First-principles data

Crystal & Symmetry & Case & Method & Result \\
\hline
trigonal titanium disilicide & P3$_{2}$12, #153 & - & r2SCAN+D3(BJ)-ATM+SOC & density of states within about 0.4 eV of the Fermi energy 0.381 states/eV per atom \\
monoclinic Al$_{6}$GaAg$_{2}$ & C2/m, #12 & $\mathrm{C_{i}}^{×}$, supercell of 27 atoms & PBEsol & density of states within about 0.4 eV of the Fermi energy 0.361 states/eV per atom \\
tetragonal Pd$_{6}$CrV & P4/mmm, #123 & $\mathrm{C_{i}}^{×}$, supercell of 32 atoms & PBEsol & density of states within about 0.4 eV of the Fermi energy 0.931 states/eV per atom; spin polarization near the Fermi level 57.99 %; total spin magnetic moment of the cell 15.58 μ_B; maximum local spin moment 3.120 μ_B \\
orthorhombic Mo$_{3}$TiS$_{8}$ & Pmm2, #25 & $\mathrm{V_{S}}^{×}$ (site 1 of 4), supercell of 24 atoms & rVV10 & density of states within about 0.4 eV of the Fermi energy 0.253 states/eV per atom \\
cubic InCu$_{4}$Ag & F$\bar{4}$3m, #216 & $\mathrm{Ag_{Cu}}^{×}$, supercell of 24 atoms & PBEsol & density of states within about 0.4 eV of the Fermi energy 0.344 states/eV per atom \\
monoclinic Sn$_{2}$TiZrS$_{8}$ & P2/m, #10 & $\mathrm{Br_{S}}$ (next to 2 Sn and 1 Ti), 1 out of 16 & r2SCAN & density of states within about 0.4 eV of the Fermi energy 0.152 states/eV per atom \\
tetragonal GaRu$_{2}$V & P4$_{2}$/mmc, #131 & - & LDA (VWN) & density of states within about 0.4 eV of the Fermi energy 0.498 states/eV per atom \\
hexagonal VMo$_{2}$WS$_{8}$ & P$\bar{6}$m2, #187 & - & PBEsol & density of states within about 0.4 eV of the Fermi energy 0.156 states/eV per atom; spin polarization near the Fermi level -19.29 %; maximum local spin moment 0.890 μ_B \\